Calculated properties

crystal & case & theory & remark & result \\
\hline
Ag_5 on the (101) face of α-cristobalite SiO2, single silanol number 4.9 OH/nm² & minimum-energy piled-up or vertical arrangement & r2SCAN+rVV10 & - & smallest Ag-Ag separation within the cluster 2.65 Å; shortest distance to a surface O atom 2.39 Å; Q_Bader of the cluster 0.10 e; cluster-projected net spin moment, Hirshfeld scheme 1.0 μ_B; metal–support adhesion energy of the whole cluster, with the free cluster held in its adsorbed shape (positive if bound) 1.36 eV \\
diamond-cubic germanium & O_Ge, spin-1/2 defects of charge -1 at 1×10²⁰ cm⁻³, off-site O in a vacancy-interstitial-type geometry, free-carrier scattering omitted & r2SCAN + T-matrix and Boltzmann transport & this method missed its lab check on dopants that give free carriers; leaves out scattering by the defect's spin or reorientation; rough, as an atom is too loosely held to be harmonic & relative decrease in lattice thermal conductivity κL at 300 K 63 %; additional thermal resistivity at 300 K 28 m K/kW \\